Task: estimate the TASK result for A15 V3Au (remark: doubtful: the cells may be in different spin or electronic states, so their differences needn't come from the stated change).
Answer: density of states within about 0.4 eV of the Fermi level 1.251 states/eV per atom

Task: estimate the r²SCAN+rVV10 result for the (010) surface of SrAgCrTe3 (P21/m) (8.4 Å film) (remark: doubtful: it includes the strain energy of another functional's geometry).
Answer: surface energy 0.67 J/m²